## YPdP (space group P63/mmc), +3% biaxial strain in the (0001) plane
HISS results
theoretical band gap: 0.00 eV

## HfAlS (space group P4/nmm)
HSEsol+SOC results
theoretical band gap: 0.00 eV

## Ba3Mg2ZnCu6 (space group C2/m)
HSE06 results
theoretical band gap: 0.00 eV

## GeO (space group P213)
HSE06 results
theoretical band gap: 3.56 eV

## Ti2Cu3 (space group C2/m)
PBEsol results
theoretical band gap: 0.00 eV

## LaAgOS (space group Cmme)
PBE0 results
theoretical band gap: 3.30 eV

## In3AlAs4 (space group Amm2), on the lattice of In3AlP4
PBEsol results
theoretical band gap: 0.63 eV

## B2NP (space group Pmc21), under biaxial strain of -3.6% in the (100) plane, other dimensions fixed
r²SCAN results
theoretical band gap: 0.85 eV

## Y2RuNi (space group P4/mmm)
PBEsol results
theoretical band gap: 0.00 eV

## Pb3ZnS2Se2 (space group R3m), at the lattice parameters of Pb3CdS2Se2
r2SCAN+SOC results
theoretical band gap: 0.72 eV

## Mg5ScPd3Zn3 (space group Imm2)
r2SCAN+SOC results
theoretical band gap: 0.00 eV

## WMoRhRu (space group Pmmm)
GAM results
theoretical band gap: 0.00 eV

## In6BAs7 (space group R3m)
optB86b-vdW results
theoretical band gap: 0.00 eV

## ordered Al0.25Ga0.75N (space group P-43m)
DD-RSH-CAM results
theoretical band gap: 4.09 eV
experiment: Al0.25Ga0.75N (alloy): optical gap 4.2 eV (film, nanostructure, 10 K, approximate absorption edge, waveguide layer in GaN quantum dot heterostructure, photoluminescence excitation)

## ordered Mg0.2Cd0.8O (space group I-4)
HSE06 results
theoretical band gap: 1.65 eV

## ZrOsSn (space group P-62m)
HSE06 results
theoretical band gap: 0.00 eV